Compound & Case & Theory & Remark & Electron affinity χ [eV] \\
\hline
MnBi2S4 & sheet, +1% biaxial strain in its plane & AM05 & - & 4.6 \\
S2 Se4 Sn3 & 2D form, -1% uniaxial strain in its plane, at right angles to a shortest lattice vector & DFT (PBEsol) & - & 5.2 \\
SnO & sheet, +1% biaxial strain in its plane & DFT-LDA & - & 2.8 \\
GeTe & sheet & DFT (PBEsol) & - & 4.6 \\
Bi2 Ge1 Te4 & 2D form & PW91 & doubtful & 4.4 \\
Mo1 O6 W1 & 2D form, +1% uniaxial strain along a shortest lattice vector & DFT (PBE) & doubtful & 6.9 \\
Mo1 S2 & 2D form, -2.4% biaxial strain in its plane & RPBE & - & 3.9 \\
Cd1 Cl2 & 2D form, +2% uniaxial strain in its plane, at right angles to a shortest lattice vector & DFT (PBEsol) & - & 3.9 \\
GaSe & sheet, +3% uniaxial strain in its plane, at right angles to a shortest lattice vector, other dimensions held & PBE+SOC & - & 4.3 \\
Ga1 In3 Se4 & 2D form, +2% biaxial strain in its plane & HSE06@PBE & doubtful & 4.2 \\
Se1 Te1 W1 & 2D form, +1.5% biaxial strain in its plane & HSE03 & - & 3.5 \\
HfZrSn2Se8 & sheet, on the lattice of HfZrSn2S8 & hybrid DFT (HSE06) & - & 4.9 \\
Ga1 Te1 & 2D form, +1% biaxial strain in its plane & DFT (r2SCAN) & - & 3.5 \\
Sb4 Se3 Te3 & 2D form, -1.5% biaxial strain in its plane & rSCAN & - & 4.7 \\
Mo1 Se4 W1 & 2D form & HSE06@PBE & - & 3.4 \\
Mo1 S4 W1 & 2D form & hybrid DFT (HSE06) & doubtful: the step to a band edge, which was taken from another method's bands, may not hold here & 5.8 \\